the second intermediate in the aqueous cleavage of the Si-Ge bond of SiH2(GeH3)-GeH3 (a cluster model of SiGe) by F⁻, 2 further explicit waters, etchant at 1 mol/L, associative path; at this point: with the bond broken and a new group on the center | B3LYP-D4/C-PCM | Si–Ge distance to the leaving group 4.255 Å | Si–F bond distance (new bond) 1.670 Å | angle between the newly formed bond and the leaving-group bond 96 degrees